Compound & Case & Method & Remark & Electric quadrupole coupling constant C_Q of the O-17 nucleus [MHz] & Quadrupolar asymmetry parameter η$_Q$ \\
\hline
amorphous InGaZnO4 (cooled at 3 K/ps) & O atom (bonded to 1 In, 1 Ga and 1 Zn; 3.06 Å from the defect) at interstitial H (charge -1; as a hydroxyl; nearest metals Zn at 2.3 Å, Ga at 2.3 Å, In at 2.5 Å, Ga at 2.8 Å and In at 2.8 Å) & r²SCAN & such values missed their lab check; a learned potential made the glass; it may ionize in a larger cell; metals trap two of the electrons, and in HSE06 such forms are almost never as stable as charge +1 & 5.45 & 0.44 \\